Computed values

Ru₂NiAl (space group #225), at a pressure of 6 GPa by SevenNet-l3i5 (machine-learned potential) → mean atomic volume 12.7 Å³ per atom
InGaSb₂ (space group #8) by GGA-PBE → lattice parameter a 6.415 Å, unit-cell parameter b 5.809 Å, lattice parameter c 6.377 Å, volumetric mass density 6.816 g/cm3, mean nearest-neighbor separation 2.895 Å, β (conventional cell) 118.6 °